Computed values

compound & symmetry & system & method & remark & highest Γ-point phonon frequency [cm⁻¹] \\
\hline
K2TeBr6 (potassium hexabromotellurate) & Fm-3m & at 2 gigapascals & MACE-MPA-0 (machine-learned potential) & without LO-TO splitting & 193 \\